DFT results

[PBEsol+D3(BJ)] Li2TeIBr5 in Cm: volume per atom = 26.3 Å³/atom
[DFT (PBEsol)] Ca2Hf3O8 in C2/m: B0 = 123 GPa